DFT results

According to r²SCAN, a Lu atom occupying an Y lattice site (Lu_Y) (next to 3 S and 3 Se) in Y8CSe3S4 (R-3m) (1 out of 16) has a substitution energy E_sub of 0.38 eV.